Calculated properties

protonolysis reaction WCl<sub>6</sub> + CH<sub>3</sub>CH(CH<sub>3</sub>)OH → W(CH<sub>3</sub>CH(CH<sub>3</sub>)O)Cl<sub>5</sub> + HCl in the gas phase / PW6B95-D3(BJ)//ωB97X-D3(BJ) (ωB97X-V for some structures) (remark: the same calculation in ωB97M-V missed its lab check on activation energies) / activation enthalpy at 298 K (from separated reactants, singlet path) 63.2 kJ/mol
gas-phase reaction Hf(NMe2)3(OMe) → HfH(NMe2)3 + HCHO / PBE0-D3(BJ) (remark: not checked against measurements; the saddle lies below the separated products) / activation enthalpy at 298 K (one step) 246.7 kJ/mol / activation entropy at 298 K and 1 bar (one step) -15 J/(mol K)
gas-phase reaction Ru(tmm)(CO)2 + Si(NH2)(OSiH3)3 → RuH(NHSi(OSiH3)3)(tmm)(CO)2, second reactant: a molecular model of an amino group on oxide; surface modeled: silicon oxynitride; tmm: trimethylenemethane / PBE0-D3(BJ)//ωB97X-D3(BJ) (remark: not checked against measurements) / activation enthalpy at 298 K (from separated reactants, triplet path) 192.4 kJ/mol
the gas-phase reaction ZnH(NiPr2) → Zn + HNiPr2 / ωB97M(2)//PBE0-D3(BJ) (remark: not checked against measurements) / activation enthalpy at 298 K (one step) 270.9 kJ/mol
the gas-phase reaction RuCp2 + HF → RuCpF + CpH / r2SCAN-D4//PBE0-D3(BJ) (remark: not checked against measurements; the saddle lies below the separated products; the barrier from the reactants' complex may be much higher) / activation enthalpy at 298 K (one step, from separated reactants) 145.3 kJ/mol
gas-phase reaction Si2H6 → SiH3SiH + H2 / PBE0-D3(BJ) (remark: the same calculation in ωB97M-V missed its lab check on main-group barriers; the saddle lies below the separated products) / activation enthalpy at 298 K (one step) 201.0 kJ/mol / activation entropy at 298 K and 1 bar (one step) 21 J/(mol K)
the gas-phase reaction Mo(cyclo[CH2CHCHCHCHCHCH])(CO)2 + Si(OH)(NH2)3 → MoH(cyclo[CH2CHCHCHCHCHCH])(OSi(NH2)3)(CO)2, second reactant: a molecular model of a silanol on nitride; surface modeled: silicon nitride / r2SCAN-D4//ωB97X-D3(BJ) (remark: not checked against measurements) / activation enthalpy at 298 K (from separated reactants, singlet path) -16.2 kJ/mol
the gas-phase reaction Ir(Me-amd)(chd) + H2 → IrH(chd) + HMe-amd, Me-amd: N,N'-dimethylacetamidinato, chd: 1,3-cyclohexadiene / CCSD(T)//PBE0-D3(BJ) (remark: not checked against measurements; the saddle lies below the separated products; oxidative addition wasn't searched) / activation enthalpy at 298 K (one step, from separated reactants) 63.6 kJ/mol